Simulation summary

C1 Hf1 O4 [P-62m] by r²SCAN+rVV10 -> magnetic moment 0.00 μ_B/atom
C2 La1 Sc1 [P21/c] by r²SCAN+rVV10 -> ΔH_f -0.35 eV/atom